Computed values

Within r²SCAN+rVV10, amorphous Sb-Se-Te (32 at.% Se and 28 at.% Te, balance Sb) (remark: a learned potential made the glass) is found to have an optical dielectric constant of 15.1 and a static dielectric constant of 45.4.
amorphous Zr-Zn-Nb-Te-O (cation ratio Zr:Zn:Nb:Te = 77:13:5:5) was studied in r²SCAN+rVV10 (remark: a learned potential made the glass), where its optical dielectric constant equals 4.62 and its static dielectric constant equals 23.4.
Within r²SCAN+rVV10, amorphous Hf93Si7 oxide (remark: a learned potential made the glass) is found to have an optical dielectric constant of 4.22 and a static dielectric constant of 18.6.
Within r²SCAN+rVV10, amorphous Al51Y28Si21 oxide (remark: a learned potential made the glass) is found to have an optical dielectric constant of 2.97 and a static dielectric constant of 10.3.